DFT results

r2SCAN predicts that ScPdCuNi3 (space group R3m, no. 160) has an electronic density of states near the Fermi level (within about 0.4 eV) of 1.096 states/eV per atom, a highest zone-center phonon frequency of the computed cell of 363.2 1/cm and an energy of mixing ΔE_mix (reference states: ScPdNi4 and ScPdCu4, both in space group F-43m) of 5.011 meV/atom.

AFQMC predicts that ordered CaS0.5Se0.5 (space group P4/mmm, no. 123) has a cohesive energy (E_coh) of 4.666 eV per atom.

SevenNet-0 (machine-learned potential) gives ordered Zr0.5Hf1.5Ta (space group P4/mmm, no. 123) a Hill-averaged shear modulus GH of 2.07 GPa, a Hill-averaged Young's modulus of 6.16 GPa, a single-crystal elastic constant C11 of 132.8 GPa, a single-crystal elastic constant C12 of 112.1 GPa, a single-crystal elastic constant C13 of 107.7 GPa and a single-crystal elastic constant C33 of 104.5 GPa.

AM05 predicts that MgGa3 (space group Pm-3m, no. 221) (remark: doubtful) has a mean Fermi speed of 12.21 10⁵ m/s.

PBEsol+SOC gives Heusler MnCo2Si (space group Fm-3m, no. 225) an electronic density of states near the Fermi level (within about 0.2 eV) of 0.301 states/eV per atom, a maximum spin magnetic moment on a single atom of 2.944 Bohr magnetons and a maximum absolute m_orb over all atomic sites of 0.027 Bohr magnetons. When it is measured, the ordered moment is 3.6 μB (L21, for Mn).

rVV10 gives HfTeSe (space group C2/m, no. 12) ((100) plane strained biaxially by -1.5%) a lowest optical-branch frequency at the BZ center (negative for an imaginary mode) of 54.98 1/cm.

r2SCAN predicts that ordered Cd0.75Zn0.25Se (space group P-43m, no. 215) (pressurized to 10 GPa) has a lattice parameter along the a axis of 5.750 angstrom, a theoretical density of 6.277 g/cc, a ⟨dNN⟩ of 2.426 angstrom and a mean bond length between the Cd site and its 4 nearest neighbours of 2.536 angstrom.

LDA gives PbBiO2F (space group P21/m, no. 11) a calculated band gap Eg of 2.03 eV.

HSE12s gives NbS (space group P-6m2, no. 187) an electronic density of states near the Fermi level (within about 0.4 eV) of 0.532 states/eV per atom.

PET-MAD-S 1.6 (machine-learned potential) gives BaAgInSn2 (space group Imm2, no. 44) a K0 of 46 GPa.

r2SCAN gives SrSnF6 (space group Fm-3m, no. 225) (remark: without LO-TO splitting) a highest optical phonon frequency at Γ of 620 1/cm.

PBEsol gives CaRhAlSi2 (space group I-4m2, no. 119) a lowest optical-branch frequency at the BZ center (negative for an imaginary mode) of 140.0 1/cm.

PBEsol gives W4Cu (space group I4/m) (remark: doubtful: the average over energy may be far from the value at the Fermi level itself, and can even change the other way) an electronic density of states near the Fermi level (within about 0.2 eV) of 0.717 states/eV per atom.

r2SCAN gives Zr2RuSi2 (space group Immm, no. 71) (uniaxial ε_[001] = +1%, ε⊥ = 0) (remark: without LO-TO splitting) a highest optical phonon frequency at Γ of 429 1/cm.

LAK gives L12 Pt3Pb (space group Pm-3m, no. 221) a formation energy per atom of -0.07 eV per atom.

PBEsol gives ordered Sn0.4Ge0.6S0.4Se0.6 (space group R3m, no. 160) (uniaxial [0001] strain of -2.25%) (remark: doubtful: it relaxed to a cell whose proportions differ from the given one's by over 8%) a ΔE vs. the undeformed cell of 1.514 meV/atom and a σ_uniaxial (tensile > 0) of -0.981 GPa.

AM05 gives Nb3CrRu4 (space group Im-3m) a formation energy per atom of -0.10 eV per atom.

PBEsol gives ZnVGe (space group P4/nmm) a single-crystal elastic constant C33 of 298.6 GPa, a single-crystal elastic constant C44 of 43.39 GPa, a free-carrier plasma energy averaged over all directions of 3.820 eV, an intraband plasma frequency ωp (E ∥ ab) of 4.343 eV, an unscreened plasma frequency along c of 2.461 eV and a ρ × λ (directional average) of 14.41 10⁻¹⁶ Ω m².

r2SCAN gives Mo3Ir (space group Pm-3n) (+2% uniaxial strain along [111]) an electronic density of states near the Fermi level (within about 0.2 eV) of 1.053 states/eV per atom, a ΔE vs. the undeformed cell of 4.947 meV/atom and a σ_uniaxial (tensile > 0) of 5.014 GPa.

HISS predicts that NbV2Mn3Al6 (space group Imm2, no. 44) has a calculated band gap Eg of 0.34 eV.

PBEsol gives RhZn2Al (space group I-4m2, no. 119) (remark: without LO-TO splitting) a highest optical phonon frequency at Γ of 298 1/cm.

HSE06 gives MgIr2Ga (space group P4/mmm) (-0.75% biaxial strain in the (100) plane) a volume of 13.8 Å^3/atom.

HSE06 gives Ag2GeSiS4 (space group Fmm2) a volume of 21.7 Å^3/atom.

HSE06 predicts that MgNi2Al (space group P4/mmm, no. 123) has a Debye temperature ΘD from the average sound velocity of 451.8 K.